| compound | system | functional | remark | thermodynamic threshold energy at 0 K [eV] |
|---|---|---|---|---|
| gas-phase dissociative electron attachment e⁻ + SiF(NMe2)3 → Si(NMe2)3⁻ + F | - | ωB97M-V//ωB97X-D3(BJ) | not checked against measurements | 5.95 |
| the gas-phase dissociative ionization e⁻ + BF(NH2)2 → BF(NH2) + NH2⁺ + 2 e⁻ | - | B2GP-PLYP-D3(BJ)//ωB97X-D3(BJ) | not checked against measurements | 16.58 |
| gas-phase dissociative electron attachment e⁻ + CpH → Cp⁻ + H | parent molecule: cyclopentadiene | ωB97M-V//ωB97X-D3(BJ) | not checked against measurements | 1.65 |
| gas-phase dissociative electron attachment e⁻ + Nb(OMe) → Nb + OCH3⁻ | - | B2GP-PLYP-D3(BJ)//ωB97X-D3(BJ) | not checked against measurements | 2.82 |
| gas-phase dissociative ionization e⁻ + Zr(MeCp)2Me(OMe) → Zr(MeCp)Me(OMe)⁺ + MeCp + 2 e⁻ | - | r2SCAN-D4//ωB97X-D3(BJ) | not checked against measurements | 9.41 |
| dissociative electron attachment to gas-phase ZnCl2(NH3) giving ZnCl(NH3)⁻ (a weakly bound complex of fragments) + Cl | - | ωB97M-V//ωB97X-D3(BJ) | not checked against measurements | 2.84 |
| the gas-phase dissociative electron attachment e⁻ + Ni(dmamp) → Ni⁻ + dmamp | dmamp: 1-dimethylamino-2-methyl-2-propoxo | ωB97M-V//ωB97X-D3(BJ) | not checked against measurements; the double hybrid and the other functionals disagree | 2.69 |
| the gas-phase dissociative ionization e⁻ + PH2(NH2) → PH2⁺ + NH2 + 2 e⁻ | - | ωB97M-V//ωB97X-D3(BJ) | not checked against measurements | 12.95 |
| gas-phase dissociative ionization e⁻ + WOF4(OMe2) → WOF3(OMe2) + F⁺ + 2 e⁻ | - | PBE0-D3(BJ)//ωB97X-D3(BJ) | not checked against measurements | 22.47 |
| electron-impact cracking of N2O gas to NO⁺ + N + 2e⁻ | parent molecule: nitrous oxide | B2GP-PLYP-D3(BJ)//ωB97X-D3(BJ) | this method's mean absolute error is over its lab check's limit | 14.28 |
| gas-phase ion-pair formation e⁻ + V(O)Me2 → VMe2⁺ (rearranged) + O⁻ + e⁻ | - | B2GP-PLYP-D3(BJ)//ωB97X-D3(BJ) | not checked against measurements | 11.88 |
| gas-phase dissociative electron attachment e⁻ + Hf(OtBu)3 → Hf(OtBu)2 + OtBu⁻ | - | ωB97M-V//ωB97X-D3(BJ) | not checked against measurements | 3.11 |
| the gas-phase dissociative ionization e⁻ + GeCl2(NMe2) → GeCl2⁺ + NMe2 + 2 e⁻ | - | r2SCAN-D4//ωB97X-D3(BJ) | not checked against measurements | 11.25 |
| gas-phase dissociative ionization e⁻ + InMe3(C2H4) → InMe3 + C2H4⁺ + 2 e⁻ | - | ωB97M-V//ωB97X-D3(BJ) | not checked against measurements | 10.51 |
| the gas-phase ion-pair formation e⁻ + TiF3Cl → TiF2Cl⁺ + F⁻ + e⁻ | - | ωB97M-V//ωB97X-D3(BJ) | not checked against measurements | 11.49 |
| electron-impact cracking of GaH(OH) gas to Ga(OH)⁺ + H + 2e⁻ | - | B2GP-PLYP-D3(BJ)//ωB97X-D3(BJ) | not checked against measurements | 10.56 |
| electron-induced dipolar dissociation of gaseous NbFCl2 into Cl⁻ and NbFCl⁺ | - | r2SCAN-D4//ωB97X-D3(BJ) | not checked against measurements | 9.06 |
| electron-impact cracking of GaF2(NH2) gas to GaF(NH2)⁺ + F + 2e⁻ | - | r2SCAN-D4//ωB97X-D3(BJ) | not checked against measurements | 13.30 |
| gas-phase dissociative ionization e⁻ + EtC≡CEt → CH3CH2CC + C2H5⁺ + 2 e⁻ | parent molecule: 3-hexyne | PBE0-D3(BJ)//ωB97X-D3(BJ) | - | 13.46 |
| the gas-phase ion-pair formation e⁻ + RuF(CO)2 → RuF(CO)⁻ + CO⁺ + e⁻ | - | B2GP-PLYP-D3(BJ)//ωB97X-D3(BJ) | not checked against measurements | 14.00 |
| gas-phase ion-pair formation e⁻ + LaCl2(OMe) → LaCl2⁺ + OCH3⁻ + e⁻ | - | B2GP-PLYP-D3(BJ)//ωB97X-D3(BJ) | not checked against measurements | 9.41 |
| the gas-phase ion-pair formation e⁻ + SbBr2(NH2) → SbBr(NH2)⁺ + Br⁻ + e⁻ | - | PBE0-D3(BJ)//ωB97X-D3(BJ) | not checked against measurements | 6.90 |
| electron-attachment-induced cleavage of vapor-phase CuI2 into neutral CuI and the atomic iodine anion | - | ωB97M-V//ωB97X-D3(BJ) | not checked against measurements; the double hybrid and the other functionals disagree | -1.44 |
| dissociative (e,2e) reaction of gas-phase TiCl(OH)3 leading to neutral Ti(OH)3 and the Cl⁺ ion | - | r2SCAN-D4//ωB97X-D3(BJ) | not checked against measurements | 17.53 |
| dissociative electron attachment to gas-phase NiF yielding F⁻ and Ni | - | PBE0-D3(BJ)//ωB97X-D3(BJ) | not checked against measurements | 0.93 |
| gas-phase dissociative ionization e⁻ + RhMe3 → RhMe2 + CH3⁺ + 2 e⁻ | - | B2GP-PLYP-D3(BJ)//ωB97X-D3(BJ) | not checked against measurements | 12.31 |
| gas-phase dissociative electron attachment e⁻ + NiCpF → NiF + Cp⁻ | - | B2GP-PLYP-D3(BJ)//ωB97X-D3(BJ) | not checked against measurements | 1.37 |
| gas-phase dissociative ionization e⁻ + GaF3(PMe3) → GaF3 + PMe3⁺ + 2 e⁻ | - | PBE0-D3(BJ)//ωB97X-D3(BJ) | not checked against measurements | 9.34 |
| the gas-phase dissociative ionization e⁻ + AgCl(PMe3) → Ag(PMe3)⁺ + Cl + 2 e⁻ | - | r2SCAN-D4//ωB97X-D3(BJ) | not checked against measurements | 9.80 |
| the gas-phase ion-pair formation e⁻ + SnEt4 → SnEt3⁺ + C2H5⁻ + e⁻ | - | r2SCAN-D4//ωB97X-D3(BJ) | not checked against measurements | 9.05 |
| reaction C2F5CN(g) + e⁻ → C2F5(g) + CN⁻(g) | parent molecule: pentafluoropropionitrile | CCSD(T)//ωB97X-D3(BJ) | not checked against measurements | 0.87 |
| electron-induced dipolar dissociation of gaseous CH2FCHF2 into H⁻ and CH2FCF2⁺ | parent molecule: 1,1,2-trifluoroethane | CCSD(T)//ωB97X-D3(BJ) | not checked against measurements | 11.93 |